Calculated properties

Task: estimate the HSE06//r²SCAN+rVV10 result for Si(111), with one Cl on each top Si atom, after replacing 7.8 Cl per nm² by F (1.15 nm² cell) (remark: r2SCAN+rVV10 missed its lab check on level shifts).
Answer: valence band edge of the top half of the slab, referenced to the vacuum level -7.07 eV and lowest unoccupied eigenvalue of the upper half of the slab, aligned to the vacuum level -5.47 eV

Task: estimate the r2SCAN result for an O atom (bonded to 2 In, 1 Ga and 1 Zn; 3.72 Å from the defect) at interstitial H (charge -1; as a hydroxyl; nearest metals Ga at 2.3 Å, Zn at 2.4 Å, Zn at 2.5 Å, Ga at 2.6 Å and In at 2.8 Å) in amorphous In-Ga-Zn oxide (In:Ga:Zn = 1:1:2) (remark: such values missed their lab check; a learned potential made the glass; metals trap two of the electrons, and in HSE06 such forms are almost never as stable as charge +1; includes a lasting rearrangement of the glass).
Answer: C_Q(¹⁷O) -2.77 MHz and electric-field-gradient (EFG) asymmetry η 0.64

Q: What does HSE06 give for wurtzite AlN containing 33.3 at.% gadolinium relative to total cations (0 GPa, Al32Gd16N48 quasirandom supercell, single configuration, one polar domain) (remark: not checked against measurements)?
A: The e33 is 1.82 C/m², the e31 is -0.78 C/m², the e15 is -0.43 C/m² and the thin-film piezoelectric stress constant e31,f (clamped) is -1.69 C/m².

Q: What does r2SCAN give for a free-standing (10-10) nanofilm (thickness 2.35 nm) of elemental ruthenium (Ru) [No. 194] (N = 20 atomic layers, both surfaces ending in Ru, truncated 0.78 Å above the next plane, T = 300 K, J ∥ [1-210], atomic-sphere-projected weights) (remark: magnetic here, unlike the bulk, perhaps spuriously; functionals differ widely on its moments)?
A: The fraction of the ballistic conductance carried by layer 7 from the top is 4.3 %, the fraction of the ballistic conductance carried by layer 8 from the top is 4.1 %, the fraction of the ballistic conductance carried by layer 9 from the top is 4.4 % and the fraction of the ballistic conductance carried by layer 10 from the top is 4.5 %.

Q: What does r2SCAN give for an O atom (bonded to 2 In, 1 Ga and 1 Zn; 3.25 Å from the defect) at an O vacancy (charge 0; the missing O was bonded to 2 In and 1 Ga; nearest metals Ga at 1.2 Å, In at 1.8 Å, In at 2.6 Å, Ga at 3.3 Å and Zn at 3.6 Å) in InGaZnO4 in a low-density amorphous state at 5.53 g/cm³ (remark: such values missed their lab check; a learned potential made the glass)?
A: The C_Q(¹⁷O) is -2.82 MHz and the electric-field-gradient (EFG) asymmetry η is 0.81.

Q: What does PBEsol ΔSCF on r²SCAN+rVV10 geometries give for a surface Zr atom (bonded to 7 O; 1.2 Å below the surface's top heavy atom; one of 3 alike) of ZrO2(-111) (monoclinic, hydroxylated, bridging OH at 4.5 nm⁻²) (remark: its lab check passed, but had no case like this; its calibration, in a metal, may not carry over; less sure for a transition metal in a compound)?
A: The Zr 3d5/2 core-electron binding energy (CEBE) relative to vacuum after calibration to a single measured line is 186.21 eV.

Q: What does HSE06 ΔSCF on r²SCAN geometries give for C on S's site next to interstitial H in 2H-WS2 [P63/mmc] (2H polytype, at the measured lattice, charge -1, atom: S with 3 W at 2.40 Å and 1 C at 2.77 Å, 2.8 Å from the defect) (remark: such values missed their lab check, which had only other elements)?
A: The S 2p binding energy shift with respect to the pristine bulk is -0.58 eV.

Task: estimate the a collision-limit estimate on PBE0-D3(BJ) result for the gas-phase reaction Ir(C5Me5)(chd) → Ir(C5Me5) + chd (chd: 1,3-cyclohexadiene) (remark: not checked against measurements).
Answer: log10 of the upper limit to the high-pressure-limit rate constant (s⁻¹) at 200 °C -28.7, log10 of the upper limit to the high-pressure-limit rate constant (s⁻¹) at 300 °C -19.9 and log10 of the upper limit to the high-pressure-limit rate constant (s⁻¹) at 400 °C -13.7

Task: estimate the PBE0-D3(BJ)//ωB97X-D3(BJ) result for gaseous SiCl2I (name: dichloroiodosilyl radical) (remark: not checked against measurements).
Answer: VIE 8.71 eV, EA_v 1.99 eV, electron affinity (adiabatic) 2.94 eV and E(neutral) − E(anion) at the anion's equilibrium geometry 3.59 eV

Q: What does r²SCAN+rVV10 give for a surface O atom (bonded to 3 Hf; 3.9 Å below the adsorbate-free surface's top heavy atom) beside intact adsorbed Si(OEt)4 on a-HfO2 functionalized with OH at 6.7 groups/nm² (areal coverage of 0.84 per square nanometer) (remark: one small patch, and a learned potential made the glass; a bond of the surface opens)?
A: The minimum bond distance r_min(O–Hf) is 2.02 Å and the max. O-Hf bond distance is 2.12 Å.

Task: estimate the ωB97X-D3(BJ) result for gaseous VCl3(SMe)⁻ (triplet, anion of: trichloro(methanethiolato)vanadium).
Answer: zero-point energy 1.164 eV

Q: What does PBE0-D3(BJ)//ωB97X-D3(BJ) give for the gas-phase dissociative electron attachment e⁻ + 1-C4F8 → CF2CFCF2CF2⁻ + F (parent molecule: octafluoro-1-butene) (remark: not checked against measurements)?
A: The minimum energy thermochemically required for the reaction at 0 K is 3.47 eV.

Task: estimate the LAK on r²SCAN geometries result for an O atom (bonded to 3 In at 2.07 to 2.20 Å) in amorphous InGaZnO_x (In/Ga/Zn molar ratio 2/1/2) (pristine, quenched model 1) (remark: such values missed their lab check; a learned potential made the glass).
Answer: C_Q(¹⁷O) 3.86 MHz

Task: estimate the r²SCAN-D4//PBE0-D3(BJ) result for the gas-phase reaction Al(CH3)F2 → AlF + CH3F (remark: not checked against measurements).
Answer: molar reaction enthalpy at 298 K 354.8 kJ mol⁻¹

Q: What does HSE06 give for a V_{O}-Cl_{O} pair in zirconium(IV) silicate (ZrSiO4) [No. 141] (at the energy minimum of the migration path) (remark: not checked against measurements)?
A: The lowest eigenvalue of the elastic dipole tensor in charge state +3, with the Fermi level at the VBM (positive for lattice expansion) is 4.6 eV, the elastic dipole P_mid (intermediate eigenvalue, positive for outward expansion of the crystal), charge +3, E_F = VBM is 16.2 eV and the largest elastic dipole eigenvalue at charge +3, Fermi energy at the valence-band maximum (positive if the lattice expands) is 22.2 eV.

Task: estimate the HSE06 result for N on O's site in amorphous In-Ga-Zn oxide (In:Ga:Zn = 5:1:3) (at an O site originally bonded to Ga at 1.92 Å, Zn at 2.14 Å, In at 2.26 Å, In at 2.28 Å) (remark: a learned potential made the glass; not checked against measurements, and a related check on crystals missed; one site in one model).
Answer: incorporation energy of ½N2 into the O vacancy (initial charge 0, final charge -1, Fermi energy at the CBM, negative if exothermic) -0.53 eV and incorporation energy of ½N2 into the O vacancy (initial charge +2, final charge -1, Fermi energy at the CBM, negative if exothermic) 0.02 eV